Calculations on monoclinic Ga3AlPAs3 (space group #8) with GGA-PBE yield a mean As-site bond distance (CN = 4) of 2.478 Å.
Calculations on monoclinic InGa2AlAs4 (space group #8) with DFT-LDA yield a mean As-site bond distance (CN = 4) of 2.481 Å.
Calculations on monoclinic InGaAlAs3 (space group #8) with GGA-PBEsol yield a mean As-site bond distance (CN = 4) of 2.517 Å.